Calculated properties

We ran PET-MAD-S 1.6 (machine-learned potential) on Ga2InPSb2 (P3m1) and found that its formation energy is -0.28 eV/atom. We ran SevenNet-l3i5 (machine-learned potential) on Mo2WTaAs2P2 (Pmm2) (superlattice with a 2 + 2 repeat) and found that its formation energy is -0.49 eV/atom. When Zr2SrBaO6 (Pmma) (superlattice with a 2 + 2 repeat) is calculated with LAK (remark: doubtful: it includes the strain energy of another functional's geometry), the formation energy is -3.63 eV/atom. When Bi2AgLiCs4 (Amm2) (superlattice with a 2 + 2 repeat) is calculated with PET-MAD-S 1.6 (machine-learned potential), the formation energy is -0.49 eV/atom. When C15 V2Hf (Fd-3m) is calculated with PET-OMat-S (machine-learned potential), the formation energy is 0.02 eV/atom. When In2Ca (Fd-3m) is calculated with r2SCAN+rVV10 (remark: doubtful: it includes the strain energy of another functional's geometry), the formation energy is -0.47 eV/atom. We ran PET-OMAD-S (machine-learned potential) on NbZrCN (P4mm) (superlattice with a 2 + 2 repeat) and found that its formation energy is -1.21 eV/atom. When CrMoNi6 (Pmm2) (1 + 1 superlattice) is calculated with MACE-MPA-0 (machine-learned potential), the formation energy is -0.05 eV/atom. When RuTiSr2O6 (P4/mmm) is calculated with LDA (remark: doubtful: it includes the strain energy of another functional's geometry), the formation energy is -3.01 eV/atom. We ran SCAN on a nanosheet of Ti2Te2P (remark: doubtful: it includes the strain energy of another functional's geometry) and found that its formation energy is -0.99 eV/atom. We ran PBEsol on PdPtBiSn (P3m1) (1 + 1 superlattice) and found that its formation energy is -0.42 eV/atom. We ran MACE-MPA-0 (machine-learned potential) on Al3PAs2 (Imm2) and found that its formation energy is -0.54 eV/atom. When PdNiBaAs2 (P2/m) (superlattice with a 2 + 2 repeat) is calculated with PET-OMat-S (machine-learned potential), the formation energy is -0.68 eV/atom. We ran PBEsol+D3(BJ) on cubic CsPbBr3 (Pm-3m) (remark: doubtful: it includes the strain energy of another functional's geometry) and found that its formation energy is -1.49 eV/atom. When Ni2PtPdCo2Fe2 (Pmmm) (superlattice with a 2 + 2 repeat) is calculated with PET-OMat-S (machine-learned potential), the formation energy is -0.09 eV/atom. When Pd2Ni2SiGe3 (Pm) (superlattice with a 2 + 2 repeat) is calculated with WC (remark: doubtful: it includes the strain energy of another functional's geometry), the formation energy is -0.44 eV/atom. When In2Ga2P2BiSb (P3m1) (superlattice with a 2 + 2 repeat) is calculated with PET-MAD-S 1.6 (machine-learned potential), the formation energy is -0.10 eV/atom. We ran rSCAN on Co2Rh2Ru2TiTa (Pmmm) (superlattice with a 1 + 1 repeat) (remark: doubtful: it includes the strain energy of another functional's geometry) and found that its formation energy is -0.29 eV/atom. When H2Cd2O2BrCl (P3m1) (superlattice with a 3 + 3 repeat) is calculated with PBE (remark: doubtful: it includes the strain energy of another functional's geometry), the formation energy is -1.05 eV/atom. We ran PET-OMat-S+D3(BJ) (machine-learned potential) on Ba3PBi (P63/mmc) and found that its formation energy is -0.85 eV/atom. When Co2NiPdGeSi3 (Pm) (1 + 1 superlattice) is calculated with SevenNet-0 (machine-learned potential), the formation energy is -0.50 eV/atom. We ran r2SCAN+rVV10 on PtSnPd2Te4 (Pm) (superlattice with a 1 + 1 repeat) (remark: doubtful: it includes the strain energy of another functional's geometry) and found that its formation energy is -0.25 eV/atom. We ran r2SCAN on Zr3HfC2N2 (Pmm2) (superlattice with a 2 + 2 repeat) and found that its formation energy is -1.59 eV/atom. When a nanosheet of VTeSe is calculated with PBE (remark: doubtful: it includes the strain energy of another functional's geometry), the formation energy is -0.49 eV/atom. When 2H-gallium antimonide is calculated with PBEsol+D3(BJ) (remark: doubtful: it includes the strain energy of another functional's geometry), the formation energy is -0.06 eV/atom. In experiments on GaSb (ZnS type, F-43m), the formation enthalpy is -41.7 kJ/mol (298 K). We ran r2SCAN on ZnCoRuGe (F-43m) (remark: doubtful: it includes the strain energy of another functional's geometry) and found that its formation energy is -0.10 eV/atom. When BaPBr (Cc) is calculated with SevenNet-l3i5 (machine-learned potential) (remark: doubtful: it relaxed to a cell whose proportions differ from the given one's by over 8%), the formation energy is -0.98 eV/atom. We ran PBEsol on CrVW2N4 (P2/m) (superlattice with a 1 + 1 repeat) (remark: doubtful: it includes the strain energy of another functional's geometry) and found that its formation energy is -0.70 eV/atom. We ran LDA on GaB2N3 (P3m1) (remark: doubtful: it includes the strain energy of another functional's geometry) and found that its formation energy is -0.85 eV/atom. We ran PET-MAD-S 1.6 (machine-learned potential) on C15 MgZn2 (Fd-3m) and found that its formation energy is -0.17 eV/atom. In the lab, MgZn2 (ε) shows a formation enthalpy of -32.7 kJ/mol. When Zr2PdPtSi4 (Pm) (1 + 1 superlattice) is calculated with PBEsol, the formation energy is -0.77 eV/atom. When MoWTa (Fmm2) is calculated with SevenNet-l3i5 (machine-learned potential), the formation energy is -0.12 eV/atom.